SrFeRhAs2 (C2) was studied in DFT-HSE06 (remark: doubtful: it includes the strain energy of another functional's geometry), where its heat of formation equals -0.53 eV per atom.

Within MACE-MPA-0 (machine-learned potential), YRu3AlSn (P63/mmc) is found to have a heat of formation of -0.25 eV per atom.

LaMn2GeSi (I4mm) (spins ferromagnetic) was studied in RPA@PBEsol (remark: doubtful: it includes the strain energy of another functional's geometry), where its heat of formation equals -0.53 eV per atom.

Within DFT-r2SCAN, InGa3Al4As8 (R3m) is found to have a heat of formation of -0.52 eV per atom.

Measurements on Ag3PO4 (P-43n) find a formation enthalpy of -1005 kJ/mol (298 K). Ag3PO4 (P-43m) was studied in DFT-PBEsol, where its heat of formation equals -1.06 eV per atom.

Within DFT-r2SCAN, ZrAu8 (I4/mmm) is found to have a heat of formation of -0.19 eV per atom.

KRbCd2Co2Cl12 (C2) was studied in DFT-r2SCAN, where its heat of formation equals -1.31 eV per atom.

Within r²SCAN+D3(BJ), AgAlS2 (P42/m) is found to have a heat of formation of -0.82 eV per atom.

Pt4NiGa (Cmmm) (spins ferromagnetic) was studied in BLYP (remark: doubtful: it includes the strain energy of another functional's geometry), where its heat of formation equals -0.16 eV per atom.

CaAuAl4Ge2 (R-3m) was studied in DFT-PBEsol, where its heat of formation equals -0.43 eV per atom.

Within SevenNet-0 (machine-learned potential), Ni2AuSn (Amm2) (remark: doubtful: it relaxed to a cell whose proportions differ from the given one's by over 8%) is found to have a heat of formation of -0.08 eV per atom.

InGa3As2Sb2 (Pmm2) was studied in SCAN (remark: doubtful: it includes the strain energy of another functional's geometry), where its heat of formation equals -0.22 eV per atom.

SrPdPO6 (P312) was studied in DFT-PBEsol, where its heat of formation equals -1.72 eV per atom.

Within r²SCAN+rVV10, Na2Sc2As2O (I4/mmm) is found to have a heat of formation of -1.73 eV per atom.

Within DFT-r2SCAN, BaGa2In2O7 (R32) is found to have a heat of formation of -1.87 eV per atom.

Within DFT (LDA), Sc2Rh4ZnSn (R-3m) (remark: doubtful: it includes the strain energy of another functional's geometry) is found to have a heat of formation of -0.87 eV per atom.